Computed values

Task: estimate the r²SCAN result for La2CI (#194).
Answer: square root of the Fermi-surface average of v_F² 3.88 10⁵ m/s and intermediate-to-minimum plasma frequency ratio 6.2

Q: What does r²SCAN give for LiAu2Ga (#225)?
A: The square root of the Fermi-surface average of v_F² is 12.97 10⁵ m/s.

Task: estimate the r²SCAN result for Th3Al2C (P4132).
Answer: square root of the Fermi-surface average of v_F² 1.71 10⁵ m/s

Task: estimate the r²SCAN result for ZrCoP (Pnma).
Answer: square root of the Fermi-surface average of v_F² 2.22 10⁵ m/s

Q: What does r²SCAN give for Ta4NiB (P4/mcc)?
A: The square root of the Fermi-surface average of v_F² is 3.02 10⁵ m/s.

Task: estimate the r²SCAN result for NbCoSi (#62).
Answer: square root of the Fermi-surface average of v_F² 2.26 10⁵ m/s

Q: What does r²SCAN give for SrCuPH (#129)?
A: The square root of the Fermi-surface average of v_F² is 4.78 10⁵ m/s and the intermediate-to-minimum plasma frequency ratio is 4.0.

Task: estimate the r²SCAN result for HfCo3 (#221).
Answer: square root of the Fermi-surface average of v_F² 3.07 10⁵ m/s and majority-minus-minority spin difference in the squared Drude plasma frequency Δ(ω_p²) -9.4 eV²

Task: estimate the r²SCAN result for PdBe12 (#139).
Answer: square root of the Fermi-surface average of v_F² 6.23 10⁵ m/s and plasma frequency anisotropy ω_p,max/ω_p,min 1.29

Q: What does r²SCAN give for BaNi2Ge (#59)?
A: The square root of the Fermi-surface average of v_F² is 4.37 10⁵ m/s and the plasma frequency anisotropy ω_p,max/ω_p,min is 2.91.

Q: What does r²SCAN give for CsRh3Bi5 (#191)?
A: The square root of the Fermi-surface average of v_F² is 2.04 10⁵ m/s and the intermediate-to-minimum plasma frequency ratio is 1.7.

Q: What does r²SCAN give for LiMn3N (Pm-3m)?
A: The square root of the Fermi-surface average of v_F² is 2.33 10⁵ m/s and the majority-minus-minority spin difference in the squared Drude plasma frequency Δ(ω_p²) is 0.0 eV².

Task: estimate the r²SCAN result for Co3IrN (#221).
Answer: square root of the Fermi-surface average of v_F² 3.01 10⁵ m/s and majority-minus-minority spin difference in the squared Drude plasma frequency Δ(ω_p²) -5.0 eV²

Q: What does r²SCAN give for Y3Sc2Si3 (#193)?
A: The square root of the Fermi-surface average of v_F² is 2.23 10⁵ m/s.

Q: What does r²SCAN give for Y3NiPt (#146)?
A: The square root of the Fermi-surface average of v_F² is 1.41 10⁵ m/s.

Q: What does r²SCAN give for Li2AgAl (Fm-3m)?
A: The square root of the Fermi-surface average of v_F² is 11.58 10⁵ m/s.